At the RPBE on r2SCAN geometries level, lithium in place of an tungsten atom in amorphous Ta40W35Si25 (mean value over the sites sampled) (remark: not checked against measurements; a learned potential made the glass; only 2 sites gave a value) shows a ΔE_sub, reference: bulk Li, bulk W of 0.45 eV. According to r2SCAN, an O atom (bonded to 1 In and 3 Ga at 1.85 to 2.46 Å) in amorphous In-Ga mixed oxide with a molar In-to-Ga ratio of 1:2 (quenched sample no. 5, free of defects) (remark: such values missed their lab check; a learned potential made the glass; the sign means little, as η is near 1) has a ¹⁷O quadrupole coupling constant (C_Q) of -4.19 MHz and an asymmetry ηQ of the quadrupole coupling tensor of 0.91. According to PBE0-D3(BJ) on r2SCAN+rVV10 geometries, the reaction Ta-N + H2S → Ta-SH + H-N of one molecule with one Ta-N bond in non-crystalline Ta3N5 (one typical site: 2.09 Å bond, attacked Ta with 5 N neighbors, leaving N with 4 Ta neighbors, angles to the bond 97°, 99° and 148°) (remark: a learned potential made the glass) has a calculated supercell bandgap at the Γ point prior to insertion of the molecule of 3.05 eV and a calculated supercell band gap at Γ with the unreacted molecule nearby of 3.01 eV. According to HSE06 on r2SCAN geometries, a Zn atom (bonded to 4 O; 3.87 Å from the defect) at interstitial H (charge -1; as a hydroxyl; nearest metals Ga at 2.5 Å, Zn at 2.5 Å, In at 3.0 Å, In at 3.0 Å and Ga at 3.0 Å) in amorphous In-Ga-Zn-O (In:Ga:Zn = 1:3:6) (remark: such values missed their lab check; a learned potential made the glass; it may ionize in a larger cell; metals trap two of the electrons, and in HSE06 such forms are almost never as stable as charge +1) has an electric quadrupole interaction constant C_Q(⁶⁷Zn) of 18.8 MHz. According to r2SCAN molecular dynamics, the recoil ejection of F from the surface of amorphous HfO2 with 6.7 OH per nm², then modified (added HF: 0.8 per nm²) (PKA: F with 1 F–Hf bond to the surface, depth from topmost atom: 0.48 Å, E_PKA = 8.904 eV, direction: outward normal, cell: 1.19 nm², temperature: 0 K, one trajectory) (remark: the fragment may still share charge with the slab where its flight was stopped; a learned potential made the glass) has an atomic-sphere-projected spin magnetic moment of the fluorine at 5.79 fs into the trajectory of 0.00 Bohr magnetons, an atomic-sphere-projected spin magnetic moment of the fluorine at 12.06 fs into the trajectory of 0.00 Bohr magnetons, an atomic-sphere-projected spin magnetic moment of the fluorine at 17.75 fs into the trajectory of 0.00 Bohr magnetons, an atomic-sphere-projected spin magnetic moment of the fluorine at 25.09 fs into the trajectory of 0.00 Bohr magnetons, an atomic-sphere-projected spin magnetic moment of the fluorine at 33 fs into the trajectory of 0.00 Bohr magnetons and an atomic-sphere-projected spin magnetic moment of the fluorine at 39.98 fs into the trajectory of 0.00 Bohr magnetons. At the PBEsol ΔSCF on r2SCAN+rVV10 geometries level, a surface O atom (bonded to 5 La; 3.3 Å below the adsorbate-free surface's top heavy atom) beside reacted HCOOH (split into CHO2 (on La) and H (on O)) on hydroxylated hexagonal La2O3(0001), with 10.0 OH per nm² (coverage 0.83 per nm²) (remark: its lab check passed, but had no case like this; one of several forms of this termination; the surface is metastable, as it has a lower form; the substrate's O line converged slowly; other products may be lower; a little less sure, as it converged slowly) shows a binding energy offset of the oxygen 1s photoemission peak from the substrate's own peak of -0.29 eV. According to PBEsol, In (isolated adatom) on ZrO2 (monoclinic, bare (-111) face) (remark: the same calculation in r2SCAN+rVV10 missed its lab check on metal adatoms) has an adatom binding energy relative to the free atom (negative = bound) of -1.467 eV. According to PBEsol ΔSCF on r2SCAN geometries, a W atom (bonded to 1 H at 1.76 Å and 10 W at 2.62 to 3.21 Å; bonded to the added H; in the electrode's outer plane) at H on O's site (1.5 Å into the amorphous Al2O3 from the electrode's outer plane) in a stack of amorphous Al2O3 sandwiched between W(110) electrodes with 6.2 additional O atoms/nm² (remark: atoms' shifts narrowly missed their lab check; one small model of the interface; the stack has a lower, rebuilt form; includes a wider rearrangement of the stack; atoms move off their sites) has a W 4f7/2 core-electron binding energy (CEBE) from the Fermi level, with one-line calibration to experiment of 30.59 eV, a W 4f CLS vs. the average BE in the defect-free electrode interior of -0.56 eV, a ΔE_init(W 4f) relative to the mean binding energy inside the electrode of the defect-free cell of -0.50 eV and a core-hole relaxation part of the W 4f chemical shift with respect to the average line inside the electrode in the pristine structure of -0.06 eV. According to optB88-vdW//rev-vdW-DF2, CH3CH(CH2)CH3 on η2-CuAl(001) with mixed Al/Cu termination (cell axes ordered b < c < a) (remark: the same calculation in rev-vdW-DF2 missed its lab check) has a formation energy w.r.t. CH4(g) + H2(g) of 1.58 eV. At the r2SCAN+rVV10 level, an isolated Ru adatom on single-layer MoTe2 (unreacted with the surface) (remark: this method missed its lab check; an atom lies within the surface) shows a binding energy relative to the free atom (positive = bound) of 4.13 eV. According to r2SCAN on HSE06 geometries, the point defect Cd_Al in AlN (charge 0, spin 1/2, about C3v symmetry, nucleus: Al with 4 N at 1.89 to 1.90 Å, 2.8 Å from the atom with the most spin) (remark: the isotropic part lacks core polarization) has a ²⁷Al isotropic hyperfine coupling constant of 4.60 MHz and a b(²⁷Al) = (A∥ − A_iso)/2 of 0.33 MHz. According to HSE06 ΔSCF, a Hf atom (bonded to 6 O at 1.92 to 2.35 Å; 3.4 Å from the defect's centre; 1.2 Å into the monoclinic HfO2 from the interface) at an O vacancy (charge 0; 3.4 Å into the monoclinic HfO2 from the interface) in a stack of m-HfO2(001) on a-SiO2 (remark: atoms' shifts narrowly missed their lab check; one small model of the interface; the frozen core made Hf's shifts 21% too large in test molecules) has a change in the same atom's Hf 4f binding energy on introducing the defect of -0.16 eV. According to r2SCAN+rVV10 + harmonic transition-state theory on rescaled rev-vdW-DF2 geometries and vibrations, outward hopping of atomic H at the Mo(100) facet (without tunnelling corrections, from the most favourable site 2.15–4.3 Å deep to the most favourable one in the first 2.15 Å below the surface, 1.3 H atoms/nm²) (remark: the same calculation in rev-vdW-DF2 missed its lab check) has a common logarithm of the first-order rate constant (s⁻¹) at 200 °C of 9.2, a common logarithm of the first-order rate constant (s⁻¹) at 300 °C of 9.9 and a common logarithm of the first-order rate constant (s⁻¹) at 400 °C of 10.4. According to PBEsol on r2SCAN+rVV10 geometries, Sr-alloyed rock-salt CaO containing 1 Sr in place of Ca per 16 formula units (σ = 0, SG Im-3m, axes labelled so that apc ≤ bpc ≤ cpc) (remark: this method missed its lab check) has an ε∞ along a of 3.86, an ε∞ (E ∥ b) of 3.86 and a high-frequency dielectric constant along c of 3.86. At the PBEsol level, perovskite SrHfO3 with 1 In for Hf and 1 Ta for Hf in 8 formula units (lowest arrangement found, stress-free, space group P-1) (remark: not checked against measurements) shows a min. optical phonon freq. at Γ (40 atoms/cell, no NAC) of 64 cm-1 and a frequency of the highest zone-center optical mode (40 atoms per cell, no LO/TO splitting) of 810 cm-1. According to HISS, a Si dangling bond (backed by three C) with added Br near the interface of nitrided SiO2 on the polar faces of 4H-SiC (0.7 Å into the 4H-SiC from interface 1 (4H-SiC Si face (0001), SiO2 nitrided)) (remark: one site in one model; the site was built around H, so may be tight; a lower structure may be missing; its depth differs with its charge; not checked against measurements) has a reaction energy ΔE for passivation with Br2 molecules as the atom reservoir (ΔE < 0 if exothermic, EF at midgap in 4H-SiC) of -2.25 eV and a defect passivation reaction energy from HBr evolving 1/2 H2, exothermic negative, EF at midgap of 4H-SiC of -1.69 eV.